Relaxed structures from a DFT study of these cases:
- the Σ3 (112)[1-10] symmetric tilt grain boundary in fcc Ir; pulled along its normal at 0 K with the lateral lattice held, 32-site bicrystal 2.7 Å across at its narrowest with boundaries 13 Å apart
- a perfect crystal of fcc Ir; pulled normal to (112) at 0 K with the lateral lattice held and no shear, in its smallest cell

They can include metastable forms, forms that only their symmetry keeps from distorting, and reference structures, such as a clean host or a free molecule. Many lattices were held, and may come from another functional. Learned potentials proposed many of the starting structures, and made any amorphous part.

A periodic cell (32 Ir atoms), relaxed in r2SCAN with the lattice held, which leaves a tensile stress of 0.2 GPa along z:
32
Lattice="2.7242 0 0 0 6.673 0 0 0 25.6199" pbc="T T T"
Ir 2.042 1.619 0.55
Ir 0.679 6.119 1.382
Ir 2.042 3.877 2.026
Ir 0.679 1.668 2.855
Ir 2.042 6.113 3.708
Ir 0.68 3.891 4.412
Ir 2.042 1.675 5.235
Ir 0.679 6.127 6.055
Ir 2.042 3.887 6.77
Ir 0.679 1.666 7.59
Ir 2.042 6.123 8.412
Ir 0.679 3.901 9.116
Ir 2.042 1.673 9.969
Ir 0.679 6.136 10.799
Ir 2.041 3.894 11.442
Ir 0.679 1.722 12.275
Ir 0.679 5.057 13.36
Ir 2.041 0.558 14.192
Ir 0.679 2.799 14.836
Ir 2.041 5.009 15.665
Ir 0.679 0.563 16.518
Ir 2.041 2.786 17.222
Ir 0.679 5.001 18.045
Ir 2.041 0.55 18.865
Ir 0.679 2.79 19.58
Ir 2.041 5.011 20.4
Ir 0.679 0.554 21.222
Ir 2.041 2.776 21.926
Ir 0.679 5.004 22.779
Ir 2.041 0.54 23.609
Ir 0.679 2.782 24.252
Ir 2.041 4.955 25.085

A periodic cell (32 Ir atoms), relaxed in r2SCAN with the lattice held, which leaves a tensile stress of 15.8 GPa along z:
32
Lattice="2.7242 0 0 0 6.673 0 0 0 26.3885" pbc="T T T"
Ir 2.042 1.671 0.578
Ir 0.68 6.125 1.434
Ir 2.042 3.904 2.131
Ir 0.68 1.673 2.945
Ir 2.042 6.121 3.824
Ir 0.68 3.892 4.569
Ir 2.042 1.675 5.398
Ir 0.68 6.124 6.232
Ir 2.042 3.881 6.975
Ir 0.68 1.657 7.81
Ir 2.042 6.113 8.638
Ir 0.68 3.884 9.383
Ir 2.042 1.66 10.263
Ir 0.679 6.102 11.076
Ir 2.042 3.882 11.774
Ir 0.679 1.662 12.63
Ir 0.679 4.999 13.772
Ir 2.042 0.546 14.628
Ir 0.679 2.767 15.326
Ir 2.042 4.997 16.139
Ir 0.679 0.549 17.018
Ir 2.041 2.778 17.764
Ir 0.679 4.995 18.592
Ir 2.042 0.546 19.426
Ir 0.679 2.789 20.169
Ir 2.041 5.013 21.005
Ir 0.68 0.557 21.832
Ir 2.042 2.785 22.577
Ir 0.68 5.01 23.457
Ir 2.042 0.568 24.27
Ir 0.68 2.788 24.968
Ir 2.042 5.008 25.824

A periodic cell (32 Ir atoms), relaxed in r2SCAN with the lattice held, which leaves a tensile stress of 25.8 GPa along z:
32
Lattice="2.7242 0 0 0 6.673 0 0 0 27.1571" pbc="T T T"
Ir 2.042 1.762 0.633
Ir 0.68 6.128 1.466
Ir 2.042 3.93 2.3
Ir 0.68 1.678 3.048
Ir 2.042 6.138 3.933
Ir 0.679 3.905 4.738
Ir 2.042 1.684 5.576
Ir 0.68 6.13 6.404
Ir 2.042 3.89 7.184
Ir 0.68 1.663 8.012
Ir 2.043 6.115 8.85
Ir 0.681 3.882 9.655
Ir 2.043 1.669 10.54
Ir 0.681 6.091 11.287
Ir 2.043 3.893 12.122
Ir 0.681 1.587 12.956
Ir 0.681 4.924 14.21
Ir 2.044 0.557 15.044
Ir 0.682 2.756 15.878
Ir 2.044 5.007 16.626
Ir 0.682 0.547 17.511
Ir 2.044 2.781 18.316
Ir 0.681 5.001 19.154
Ir 2.043 0.556 19.981
Ir 0.681 2.795 20.762
Ir 2.043 5.023 21.59
Ir 0.681 0.57 22.428
Ir 2.043 2.804 23.233
Ir 0.68 5.016 24.118
Ir 2.042 0.594 24.865
Ir 0.68 2.792 25.701
Ir 2.042 5.099 26.534

A periodic cell (32 Ir atoms), relaxed in r2SCAN with the lattice held, which leaves a tensile stress of 31.6 GPa along z:
32
Lattice="2.7242 0 0 0 6.673 0 0 0 27.9257" pbc="T T T"
Ir 2.046 1.873 0.713
Ir 0.684 6.1 1.476
Ir 2.046 3.932 2.496
Ir 0.684 1.673 3.155
Ir 2.046 6.151 4.05
Ir 0.684 3.912 4.912
Ir 2.046 1.69 5.767
Ir 0.683 6.128 6.564
Ir 2.045 3.9 7.403
Ir 0.683 1.665 8.2
Ir 2.045 6.116 9.055
Ir 0.683 3.876 9.917
Ir 2.045 1.682 10.812
Ir 0.682 6.095 11.471
Ir 2.044 3.927 12.491
Ir 0.682 1.48 13.255
Ir 0.682 4.815 14.676
Ir 2.044 0.589 15.439
Ir 0.682 2.757 16.46
Ir 2.044 5.016 17.118
Ir 0.682 0.537 18.013
Ir 2.044 2.777 18.876
Ir 0.682 4.999 19.731
Ir 2.044 0.561 20.528
Ir 0.682 2.789 21.366
Ir 2.044 5.024 22.163
Ir 0.682 0.573 23.018
Ir 2.045 2.813 23.88
Ir 0.683 5.008 24.775
Ir 2.045 0.594 25.434
Ir 0.683 2.762 26.454
Ir 2.045 5.209 27.217

A periodic cell (32 Ir atoms), relaxed in r2SCAN with the lattice held, which leaves a tensile stress of 36.4 GPa along z:
32
Lattice="2.7242 0 0 0 6.673 0 0 0 28.6943" pbc="T T T"
Ir 2.049 1.924 0.76
Ir 0.687 6.058 1.48
Ir 2.049 3.932 2.625
Ir 0.687 1.65 3.196
Ir 2.049 6.158 4.199
Ir 0.687 3.9 5.052
Ir 2.048 1.69 5.975
Ir 0.686 6.113 6.715
Ir 2.048 3.901 7.632
Ir 0.686 1.65 8.383
Ir 2.048 6.113 9.299
Ir 0.685 3.858 10.151
Ir 2.048 1.689 11.14
Ir 0.685 6.082 11.723
Ir 2.048 3.955 12.867
Ir 0.685 1.425 13.583
Ir 0.685 4.76 15.107
Ir 2.047 0.627 15.827
Ir 0.685 2.753 16.971
Ir 2.047 5.034 17.546
Ir 0.685 0.527 18.542
Ir 2.047 2.784 19.396
Ir 0.686 4.994 20.315
Ir 2.048 0.572 21.061
Ir 0.686 2.783 21.978
Ir 2.048 5.034 22.721
Ir 0.686 0.57 23.642
Ir 2.048 2.827 24.496
Ir 0.686 4.992 25.494
Ir 2.048 0.6 26.068
Ir 0.687 2.726 27.211
Ir 2.049 5.264 27.932

A periodic cell (32 Ir atoms), relaxed in r2SCAN with the lattice held, which leaves a tensile stress of 29.7 GPa along z:
32
Lattice="2.7242 0 0 0 6.673 0 0 0 29.0786" pbc="T T T"
Ir 2.048 1.662 1.038
Ir 0.687 5.954 1.737
Ir 2.049 3.822 2.735
Ir 0.687 1.575 3.471
Ir 2.049 6.049 4.306
Ir 0.686 3.833 5.163
Ir 2.048 1.626 6.02
Ir 0.686 6.079 6.797
Ir 2.048 3.863 7.64
Ir 0.686 1.645 8.456
Ir 2.048 6.103 9.278
Ir 0.686 3.891 10.127
Ir 2.048 1.692 10.998
Ir 0.687 6.123 11.706
Ir 2.048 3.961 12.698
Ir 0.686 1.639 13.486
Ir 0.687 5.092 14.715
Ir 2.049 1.507 15.784
Ir 0.687 3.628 16.819
Ir 2.049 5.925 17.109
Ir 0.687 1.413 18.395
Ir 2.049 4.02 19.15
Ir 2.049 0.815 20.704
Ir 0.687 5.217 21.182
Ir 0.687 1.963 22.788
Ir 2.049 4.406 23.359
Ir 0.687 6.585 24.578
Ir 2.049 2.236 25.22
Ir 0.686 4.421 26.318
Ir 2.049 0.026 26.908
Ir 0.686 2.185 27.892
Ir 2.049 4.72 28.731

A periodic cell (32 Ir atoms), relaxed in r2SCAN with the lattice held, which leaves a tensile stress of 36.6 GPa along z:
32
Lattice="2.7242 0 0 0 6.673 0 0 0 28.8864" pbc="T T T"
Ir 2.051 1.922 0.763
Ir 0.688 6.047 1.463
Ir 2.05 3.937 2.64
Ir 0.687 1.645 3.191
Ir 2.049 6.165 4.238
Ir 0.687 3.897 5.062
Ir 2.048 1.7 6.019
Ir 0.686 6.111 6.732
Ir 2.048 3.91 7.695
Ir 0.686 1.648 8.408
Ir 2.048 6.123 9.364
Ir 0.685 3.856 10.187
Ir 2.048 1.704 11.239
Ir 0.686 6.085 11.787
Ir 2.049 3.975 12.968
Ir 0.686 1.429 13.665
Ir 0.686 4.765 15.208
Ir 2.049 0.639 15.907
Ir 0.686 2.749 17.084
Ir 2.049 5.041 17.636
Ir 0.687 0.521 18.682
Ir 2.05 2.789 19.506
Ir 0.687 4.986 20.462
Ir 2.05 0.574 21.176
Ir 0.688 2.775 22.137
Ir 2.051 5.036 22.852
Ir 0.688 0.56 23.806
Ir 2.05 2.827 24.629
Ir 0.688 4.978 25.679
Ir 2.051 0.598 26.229
Ir 0.689 2.708 27.408
Ir 2.051 5.256 28.106

A periodic cell (32 Ir atoms), relaxed in PBEsol with the lattice held, which leaves a tensile stress of 0.6 GPa along z:
32
Lattice="2.7109 0 0 0 6.6404 0 0 0 25.4946" pbc="T T T"
Ir 2.031 1.604 0.536
Ir 0.676 6.089 1.365
Ir 2.031 3.852 2.004
Ir 0.675 1.655 2.833
Ir 2.031 6.079 3.68
Ir 0.676 3.868 4.379
Ir 2.031 1.662 5.2
Ir 0.676 6.091 6.016
Ir 2.031 3.864 6.728
Ir 0.675 1.653 7.543
Ir 2.031 6.087 8.365
Ir 0.676 3.877 9.065
Ir 2.031 1.66 9.911
Ir 0.675 6.104 10.739
Ir 2.031 3.866 11.379
Ir 0.675 1.711 12.208
Ir 0.675 5.031 13.283
Ir 2.031 0.546 14.113
Ir 0.675 2.784 14.75
Ir 2.03 4.98 15.58
Ir 0.675 0.557 16.427
Ir 2.031 2.767 17.125
Ir 0.675 4.973 17.947
Ir 2.031 0.543 18.763
Ir 0.676 2.77 19.475
Ir 2.031 4.981 20.291
Ir 0.676 0.547 21.113
Ir 2.031 2.757 21.811
Ir 0.675 4.975 22.658
Ir 2.031 0.53 23.488
Ir 0.676 2.768 24.125
Ir 2.031 4.923 24.956

A periodic cell (32 Ir atoms), relaxed in PBEsol with the lattice held, which leaves a tensile stress of 16.7 GPa along z:
32
Lattice="2.7109 0 0 0 6.6404 0 0 0 26.2594" pbc="T T T"
Ir 2.024 1.661 0.563
Ir 0.669 6.103 1.419
Ir 2.024 3.885 2.108
Ir 0.669 1.668 2.923
Ir 2.024 6.093 3.796
Ir 0.669 3.876 4.535
Ir 2.024 1.668 5.362
Ir 0.669 6.094 6.193
Ir 2.024 3.864 6.933
Ir 0.669 1.65 7.765
Ir 2.024 6.082 8.592
Ir 0.669 3.865 9.331
Ir 2.024 1.65 10.203
Ir 0.669 6.073 11.019
Ir 2.024 3.854 11.708
Ir 0.669 1.656 12.564
Ir 0.669 4.977 13.693
Ir 2.024 0.535 14.548
Ir 0.669 2.753 15.238
Ir 2.024 4.97 16.053
Ir 0.669 0.545 16.926
Ir 2.024 2.762 17.664
Ir 0.669 4.97 18.491
Ir 2.024 0.544 19.323
Ir 0.669 2.775 20.063
Ir 2.024 4.989 20.895
Ir 0.669 0.556 21.722
Ir 2.024 2.773 22.461
Ir 0.669 4.988 23.333
Ir 2.024 0.565 24.149
Ir 0.669 2.784 24.838
Ir 2.024 4.982 25.694

A periodic cell (32 Ir atoms), relaxed in PBEsol with the lattice held, which leaves a tensile stress of 27.6 GPa along z:
32
Lattice="2.7109 0 0 0 6.6404 0 0 0 27.0243" pbc="T T T"
Ir 2.022 1.733 0.614
Ir 0.667 6.103 1.461
Ir 2.022 3.905 2.266
Ir 0.666 1.668 3.027
Ir 2.022 6.101 3.912
Ir 0.666 3.879 4.703
Ir 2.022 1.668 5.539
Ir 0.667 6.092 6.37
Ir 2.022 3.862 7.145
Ir 0.667 1.645 7.976
Ir 2.022 6.075 8.812
Ir 0.667 3.853 9.603
Ir 2.022 1.646 10.488
Ir 0.667 6.049 11.249
Ir 2.022 3.851 12.054
Ir 0.667 1.581 12.9
Ir 0.667 4.902 14.126
Ir 2.022 0.532 14.973
Ir 0.667 2.73 15.778
Ir 2.022 4.967 16.539
Ir 0.667 0.534 17.424
Ir 2.022 2.756 18.215
Ir 0.667 4.967 19.051
Ir 2.022 0.543 19.882
Ir 0.667 2.773 20.657
Ir 2.022 4.99 21.488
Ir 0.667 0.56 22.324
Ir 2.022 2.782 23.115
Ir 0.667 4.989 24
Ir 2.022 0.586 24.762
Ir 0.667 2.784 25.566
Ir 2.022 5.054 26.413

A periodic cell (32 Ir atoms), relaxed in PBEsol with the lattice held, which leaves a tensile stress of 33.8 GPa along z:
32
Lattice="2.7109 0 0 0 6.6404 0 0 0 27.7891" pbc="T T T"
Ir 2.021 1.831 0.692
Ir 0.665 6.079 1.471
Ir 2.021 3.909 2.461
Ir 0.666 1.661 3.131
Ir 2.022 6.111 4.023
Ir 0.666 3.882 4.874
Ir 2.021 1.67 5.723
Ir 0.666 6.087 6.527
Ir 2.021 3.866 7.356
Ir 0.666 1.644 8.16
Ir 2.021 6.072 9.01
Ir 0.666 3.842 9.86
Ir 2.021 1.653 10.755
Ir 0.666 6.045 11.422
Ir 2.021 3.874 12.413
Ir 0.665 1.48 13.194
Ir 0.665 4.796 14.586
Ir 2.021 0.55 15.365
Ir 0.666 2.72 16.356
Ir 2.021 4.968 17.025
Ir 0.666 0.517 17.918
Ir 2.021 2.747 18.769
Ir 0.666 4.959 19.618
Ir 2.021 0.541 20.423
Ir 0.666 2.762 21.251
Ir 2.021 4.985 22.055
Ir 0.665 0.557 22.905
Ir 2.021 2.786 23.755
Ir 0.665 4.976 24.65
Ir 2.021 0.584 25.318
Ir 0.666 2.754 26.308
Ir 2.021 5.148 27.088

A periodic cell (32 Ir atoms), relaxed in PBEsol with the lattice held, which leaves a tensile stress of 38.7 GPa along z:
32
Lattice="2.7109 0 0 0 6.6404 0 0 0 28.5539" pbc="T T T"
Ir 2.025 1.886 0.749
Ir 0.669 6.049 1.472
Ir 2.024 3.916 2.602
Ir 0.669 1.65 3.193
Ir 2.024 6.124 4.166
Ir 0.669 3.879 5.018
Ir 2.024 1.675 5.919
Ir 0.669 6.079 6.68
Ir 2.024 3.874 7.579
Ir 0.669 1.637 8.34
Ir 2.024 6.074 9.24
Ir 0.669 3.829 10.093
Ir 2.025 1.663 11.067
Ir 0.669 6.037 11.656
Ir 2.025 3.903 12.785
Ir 0.669 1.425 13.51
Ir 0.67 4.746 15.025
Ir 2.025 0.583 15.747
Ir 0.67 2.715 16.88
Ir 2.025 4.982 17.466
Ir 0.67 0.507 18.446
Ir 2.025 2.753 19.296
Ir 0.67 4.956 20.198
Ir 2.025 0.552 20.956
Ir 0.669 2.758 21.858
Ir 2.025 4.994 22.619
Ir 0.669 0.557 23.52
Ir 2.025 2.802 24.371
Ir 0.669 4.97 25.344
Ir 2.025 0.596 25.935
Ir 0.669 2.729 27.066
Ir 2.024 5.205 27.788

A periodic cell (32 Ir atoms), relaxed in PBEsol with the lattice held, which leaves a tensile stress of 33.7 GPa along z:
32
Lattice="2.7109 0 0 0 6.6404 0 0 0 28.9364" pbc="T T T"
Ir 2.026 1.749 1.05
Ir 0.671 5.991 1.749
Ir 2.026 3.834 2.806
Ir 0.671 1.591 3.495
Ir 2.026 6.04 4.348
Ir 0.671 3.818 5.214
Ir 2.027 1.609 6.055
Ir 0.671 6.03 6.849
Ir 2.027 3.816 7.7
Ir 0.671 1.595 8.494
Ir 2.027 6.028 9.336
Ir 0.671 3.806 10.192
Ir 2.027 1.618 11.069
Ir 0.671 6.009 11.754
Ir 2.027 3.857 12.765
Ir 0.671 1.458 13.509
Ir 0.671 4.881 14.923
Ir 2.026 0.729 15.709
Ir 0.671 2.846 16.793
Ir 2.026 5.143 17.288
Ir 0.671 0.633 18.456
Ir 2.026 2.979 19.131
Ir 0.671 4.997 20.443
Ir 2.026 0.748 20.845
Ir 0.67 2.729 22.319
Ir 2.026 5.163 22.751
Ir 0.67 0.47 24.188
Ir 2.026 2.89 24.656
Ir 0.67 4.872 26.115
Ir 2.026 0.629 26.509
Ir 0.67 2.621 27.871
Ir 2.026 5.046 28.47

A periodic cell (32 Ir atoms), relaxed in PBEsol with the lattice held, which leaves a tensile stress of 39.3 GPa along z:
32
Lattice="2.7109 0 0 0 6.6404 0 0 0 28.7451" pbc="T T T"
Ir 2.028 1.883 0.759
Ir 0.673 6.037 1.463
Ir 2.028 3.916 2.627
Ir 0.673 1.64 3.195
Ir 2.029 6.124 4.209
Ir 0.673 3.871 5.042
Ir 2.028 1.676 5.968
Ir 0.672 6.072 6.707
Ir 2.028 3.874 7.64
Ir 0.672 1.63 8.375
Ir 2.028 6.075 9.305
Ir 0.673 3.821 10.136
Ir 2.028 1.667 11.159
Ir 0.673 6.031 11.72
Ir 2.028 3.911 12.89
Ir 0.673 1.424 13.592
Ir 0.673 4.744 15.133
Ir 2.028 0.589 15.83
Ir 0.673 2.706 17.008
Ir 2.028 4.985 17.565
Ir 0.674 0.496 18.596
Ir 2.029 2.751 19.423
Ir 0.673 4.947 20.355
Ir 2.029 0.551 21.089
Ir 0.673 2.748 22.022
Ir 2.028 4.992 22.763
Ir 0.673 0.548 23.686
Ir 2.029 2.801 24.521
Ir 0.673 4.959 25.531
Ir 2.029 0.593 26.101
Ir 0.673 2.717 27.259
Ir 2.028 5.2 27.968

A periodic cell (32 Ir atoms), relaxed in RPBE with the lattice held, which leaves a tensile stress of 0.3 GPa along z:
32
Lattice="2.7493 0 0 0 6.7343 0 0 0 25.8551" pbc="T T T"
Ir 2.058 1.626 0.55
Ir 0.684 6.17 1.391
Ir 2.058 3.904 2.042
Ir 0.684 1.676 2.877
Ir 2.058 6.161 3.739
Ir 0.683 3.919 4.449
Ir 2.058 1.682 5.279
Ir 0.683 6.175 6.106
Ir 2.058 3.915 6.829
Ir 0.683 1.674 7.655
Ir 2.058 6.172 8.486
Ir 0.683 3.929 9.196
Ir 2.058 1.681 10.058
Ir 0.683 6.186 10.893
Ir 2.058 3.921 11.544
Ir 0.683 1.731 12.385
Ir 0.683 5.098 13.477
Ir 2.058 0.554 14.318
Ir 0.683 2.82 14.969
Ir 2.058 5.049 15.805
Ir 0.683 0.563 16.666
Ir 2.058 2.805 17.376
Ir 0.683 5.042 18.207
Ir 2.058 0.549 19.034
Ir 0.684 2.808 19.756
Ir 2.058 5.05 20.583
Ir 0.684 0.552 21.414
Ir 2.058 2.794 22.124
Ir 0.684 5.043 22.985
Ir 2.058 0.537 23.821
Ir 0.684 2.803 24.472
Ir 2.058 4.993 25.313

A periodic cell (32 Ir atoms), relaxed in RPBE with the lattice held, which leaves a tensile stress of 14.0 GPa along z:
32
Lattice="2.7493 0 0 0 6.7343 0 0 0 26.6308" pbc="T T T"
Ir 2.057 1.68 0.579
Ir 0.682 6.177 1.444
Ir 2.057 3.933 2.152
Ir 0.682 1.682 2.969
Ir 2.056 6.171 3.857
Ir 0.682 3.922 4.608
Ir 2.056 1.685 5.444
Ir 0.682 6.175 6.286
Ir 2.056 3.912 7.037
Ir 0.682 1.667 7.878
Ir 2.056 6.164 8.715
Ir 0.681 3.916 9.466
Ir 2.056 1.67 10.354
Ir 0.681 6.154 11.172
Ir 2.056 3.91 11.879
Ir 0.681 1.672 12.744
Ir 0.682 5.039 13.894
Ir 2.056 0.542 14.759
Ir 0.682 2.787 15.467
Ir 2.056 5.038 16.284
Ir 0.682 0.548 17.172
Ir 2.057 2.797 17.923
Ir 0.682 5.035 18.759
Ir 2.057 0.545 19.601
Ir 0.683 2.807 20.352
Ir 2.057 5.052 21.194
Ir 0.683 0.555 22.03
Ir 2.057 2.804 22.781
Ir 0.683 5.049 23.669
Ir 2.057 0.566 24.486
Ir 0.683 2.81 25.194
Ir 2.057 5.048 26.059

A periodic cell (32 Ir atoms), relaxed in RPBE with the lattice held, which leaves a tensile stress of 22.8 GPa along z:
32
Lattice="2.7493 0 0 0 6.7343 0 0 0 27.4064" pbc="T T T"
Ir 2.061 1.758 0.631
Ir 0.686 6.169 1.475
Ir 2.061 3.947 2.32
Ir 0.686 1.676 3.07
Ir 2.061 6.176 3.966
Ir 0.686 3.923 4.776
Ir 2.061 1.682 5.622
Ir 0.686 6.168 6.456
Ir 2.061 3.908 7.246
Ir 0.686 1.66 8.08
Ir 2.061 6.154 8.926
Ir 0.686 3.9 9.736
Ir 2.061 1.666 10.632
Ir 0.686 6.129 11.382
Ir 2.061 3.908 12.226
Ir 0.686 1.583 13.07
Ir 0.686 4.952 14.334
Ir 2.061 0.543 15.179
Ir 0.686 2.764 16.024
Ir 2.061 5.035 16.773
Ir 0.686 0.535 17.669
Ir 2.061 2.789 18.48
Ir 0.686 5.03 19.325
Ir 2.061 0.543 20.16
Ir 0.686 2.803 20.949
Ir 2.061 5.051 21.784
Ir 0.686 0.558 22.629
Ir 2.061 2.811 23.44
Ir 0.686 5.046 24.334
Ir 2.061 0.583 25.086
Ir 0.686 2.804 25.93
Ir 2.061 5.128 26.774

A periodic cell (32 Ir atoms), relaxed in RPBE with the lattice held, which leaves a tensile stress of 28.0 GPa along z:
32
Lattice="2.7493 0 0 0 6.7343 0 0 0 28.1821" pbc="T T T"
Ir 2.06 1.868 0.714
Ir 0.685 6.14 1.492
Ir 2.06 3.949 2.519
Ir 0.685 1.669 3.178
Ir 2.06 6.187 4.088
Ir 0.685 3.927 4.955
Ir 2.06 1.685 5.817
Ir 0.685 6.164 6.623
Ir 2.06 3.915 7.468
Ir 0.685 1.66 8.274
Ir 2.06 6.152 9.136
Ir 0.685 3.891 10.004
Ir 2.06 1.675 10.912
Ir 0.685 6.129 11.573
Ir 2.06 3.939 12.599
Ir 0.685 1.478 13.377
Ir 0.685 4.847 14.805
Ir 2.059 0.572 15.583
Ir 0.685 2.763 16.61
Ir 2.059 5.043 17.271
Ir 0.685 0.525 18.179
Ir 2.059 2.786 19.047
Ir 0.685 5.028 19.908
Ir 2.059 0.549 20.714
Ir 0.685 2.799 21.56
Ir 2.059 5.053 22.366
Ir 0.685 0.561 23.227
Ir 2.059 2.821 24.095
Ir 0.685 5.038 25.001
Ir 2.06 0.583 25.664
Ir 0.685 2.774 26.69
Ir 2.06 5.236 27.468

A periodic cell (32 Ir atoms), relaxed in RPBE with the lattice held, which leaves a tensile stress of 32.2 GPa along z:
32
Lattice="2.7493 0 0 0 6.7343 0 0 0 28.9577" pbc="T T T"
Ir 2.056 1.927 0.764
Ir 0.682 6.107 1.496
Ir 2.056 3.96 2.653
Ir 0.681 1.658 3.224
Ir 2.056 6.207 4.239
Ir 0.681 3.927 5.099
Ir 2.056 1.697 6.025
Ir 0.681 6.161 6.776
Ir 2.056 3.928 7.699
Ir 0.681 1.658 8.457
Ir 2.056 6.161 9.379
Ir 0.681 3.883 10.239
Ir 2.057 1.695 11.244
Ir 0.682 6.128 11.823
Ir 2.057 3.98 12.979
Ir 0.682 1.428 13.709
Ir 0.682 4.798 15.246
Ir 2.057 0.611 15.975
Ir 0.682 2.761 17.13
Ir 2.057 5.061 17.713
Ir 0.682 0.517 18.717
Ir 2.057 2.794 19.575
Ir 0.682 5.025 20.495
Ir 2.056 0.561 21.254
Ir 0.682 2.795 22.177
Ir 2.057 5.064 22.93
Ir 0.682 0.561 23.854
Ir 2.056 2.84 24.713
Ir 0.681 5.027 25.725
Ir 2.056 0.595 26.299
Ir 0.682 2.742 27.456
Ir 2.056 5.291 28.187

A periodic cell (32 Ir atoms), relaxed in RPBE with the lattice held, which leaves a tensile stress of 32.5 GPa along z:
32
Lattice="2.7493 0 0 0 6.7343 0 0 0 29.1516" pbc="T T T"
Ir 2.058 1.919 0.772
Ir 0.684 6.091 1.487
Ir 2.058 3.955 2.673
Ir 0.684 1.644 3.225
Ir 2.059 6.202 4.279
Ir 0.684 3.915 5.116
Ir 2.058 1.694 6.071
Ir 0.684 6.149 6.8
Ir 2.058 3.924 7.761
Ir 0.684 1.644 8.486
Ir 2.059 6.159 9.447
Ir 0.684 3.87 10.278
Ir 2.059 1.698 11.346
Ir 0.684 6.118 11.89
Ir 2.059 3.986 13.086
Ir 0.684 1.428 13.796
Ir 0.684 4.794 15.35
Ir 2.059 0.62 16.064
Ir 0.684 2.754 17.254
Ir 2.059 5.067 17.801
Ir 0.684 0.506 18.862
Ir 2.059 2.795 19.699
Ir 0.684 5.016 20.654
Ir 2.058 0.56 21.381
Ir 0.684 2.786 22.34
Ir 2.059 5.065 23.072
Ir 0.684 0.552 24.026
Ir 2.059 2.84 24.859
Ir 0.684 5.015 25.916
Ir 2.058 0.593 26.468
Ir 0.684 2.729 27.659
Ir 2.059 5.284 28.37

A periodic cell (1 Ir atom), relaxed in r2SCAN with the lattice held, which leaves a compressive stress of 0.1 GPa along z:
1
Lattice="-1.3621 -2.2243 0.7864 1.3621 -2.2243 0.7864 0 2.2243 1.5728" pbc="T T T"
Ir 0 0 0

A periodic cell (1 Ir atom), relaxed in r2SCAN with the lattice held, which leaves a tensile stress of 18.5 GPa along z:
1
Lattice="-1.3621 -2.2243 0.81 1.3621 -2.2243 0.81 0 2.2243 1.62" pbc="T T T"
Ir 0 0 0

A periodic cell (1 Ir atom), relaxed in r2SCAN with the lattice held, which leaves a tensile stress of 32.1 GPa along z:
1
Lattice="-1.3621 -2.2243 0.8336 1.3621 -2.2243 0.8336 0 2.2243 1.6672" pbc="T T T"
Ir 0 0 0

A periodic cell (1 Ir atom), relaxed in r2SCAN with the lattice held, which leaves a tensile stress of 41.6 GPa along z:
1
Lattice="-1.3621 -2.2243 0.8572 1.3621 -2.2243 0.8572 0 2.2243 1.7144" pbc="T T T"
Ir 0 0 0

A periodic cell (1 Ir atom), relaxed in r2SCAN with the lattice held, which leaves a tensile stress of 47.3 GPa along z:
1
Lattice="-1.3621 -2.2243 0.8808 1.3621 -2.2243 0.8808 0 2.2243 1.7616" pbc="T T T"
Ir 0 0 0

A periodic cell (1 Ir atom), relaxed in r2SCAN with the lattice held, which leaves a tensile stress of 50.1 GPa along z:
1
Lattice="-1.3621 -2.2243 0.9044 1.3621 -2.2243 0.9044 0 2.2243 1.8088" pbc="T T T"
Ir 0 0 0

A periodic cell (1 Ir atom), relaxed in r2SCAN with the lattice held, which leaves a tensile stress of 50.8 GPa along z:
1
Lattice="-1.3621 -2.2243 0.928 1.3621 -2.2243 0.928 0 2.2243 1.856" pbc="T T T"
Ir 0 0 0

A periodic cell (1 Ir atom), relaxed in r2SCAN with the lattice held, which leaves a tensile stress of 50.0 GPa along z:
1
Lattice="-1.3621 -2.2243 0.9516 1.3621 -2.2243 0.9516 0 2.2243 1.9031" pbc="T T T"
Ir 0 0 0

A periodic cell (1 Ir atom), relaxed in r2SCAN with the lattice held, which leaves a tensile stress of 48.2 GPa along z:
1
Lattice="-1.3621 -2.2243 0.9752 1.3621 -2.2243 0.9752 0 2.2243 1.9503" pbc="T T T"
Ir 0 0 0

A periodic cell (1 Ir atom), relaxed in r2SCAN with the lattice held, which leaves a tensile stress of 46.1 GPa along z:
1
Lattice="-1.3621 -2.2243 0.9988 1.3621 -2.2243 0.9988 0 2.2243 1.9975" pbc="T T T"
Ir 0 0 0

A periodic cell (1 Ir atom), relaxed in r2SCAN with the lattice held, which leaves a tensile stress of 50.5 GPa along z:
1
Lattice="-1.3621 -2.2243 0.9398 1.3621 -2.2243 0.9398 0 2.2243 1.8796" pbc="T T T"
Ir 0 0 0

A periodic cell (1 Ir atom), relaxed in r2SCAN with the lattice held, which leaves a tensile stress of 50.7 GPa along z:
1
Lattice="-1.3621 -2.2243 0.9339 1.3621 -2.2243 0.9339 0 2.2243 1.8678" pbc="T T T"
Ir 0 0 0

A periodic cell (1 Ir atom), relaxed in PBEsol with the lattice held, which leaves a compressive stress of 0.1 GPa along z:
1
Lattice="-1.3555 -2.2135 0.7826 1.3555 -2.2135 0.7826 0 2.2135 1.5652" pbc="T T T"
Ir 0 0 0

A periodic cell (1 Ir atom), relaxed in PBEsol with the lattice held, which leaves a tensile stress of 19.1 GPa along z:
1
Lattice="-1.3555 -2.2135 0.8061 1.3555 -2.2135 0.8061 0 2.2135 1.6121" pbc="T T T"
Ir 0 0 0

A periodic cell (1 Ir atom), relaxed in PBEsol with the lattice held, which leaves a tensile stress of 33.2 GPa along z:
1
Lattice="-1.3555 -2.2135 0.8295 1.3555 -2.2135 0.8295 0 2.2135 1.6591" pbc="T T T"
Ir 0 0 0

A periodic cell (1 Ir atom), relaxed in PBEsol with the lattice held, which leaves a tensile stress of 43.2 GPa along z:
1
Lattice="-1.3555 -2.2135 0.853 1.3555 -2.2135 0.853 0 2.2135 1.706" pbc="T T T"
Ir 0 0 0

A periodic cell (1 Ir atom), relaxed in PBEsol with the lattice held, which leaves a tensile stress of 49.3 GPa along z:
1
Lattice="-1.3555 -2.2135 0.8765 1.3555 -2.2135 0.8765 0 2.2135 1.753" pbc="T T T"
Ir 0 0 0

A periodic cell (1 Ir atom), relaxed in PBEsol with the lattice held, which leaves a tensile stress of 52.2 GPa along z:
1
Lattice="-1.3555 -2.2135 0.9 1.3555 -2.2135 0.9 0 2.2135 1.7999" pbc="T T T"
Ir 0 0 0

A periodic cell (1 Ir atom), relaxed in PBEsol with the lattice held, which leaves a tensile stress of 53.0 GPa along z:
1
Lattice="-1.3555 -2.2135 0.9234 1.3555 -2.2135 0.9234 0 2.2135 1.8469" pbc="T T T"
Ir 0 0 0

A periodic cell (1 Ir atom), relaxed in PBEsol with the lattice held, which leaves a tensile stress of 52.2 GPa along z:
1
Lattice="-1.3555 -2.2135 0.9469 1.3555 -2.2135 0.9469 0 2.2135 1.8938" pbc="T T T"
Ir 0 0 0
